DFT results

Task: estimate the PET-OMat-S+D3(BJ) (machine-learned potential) result for Ta replacing Zr (TaZr) (site 2 of 2) in ZrSnSSe3 (No. 8) (1-in-6 replacement).
Answer: substitution energy E_sub 1.58 eV

Q: What does HSE give for NaAgO (No. 216)?
A: The calculated energy gap is 0.17 eV.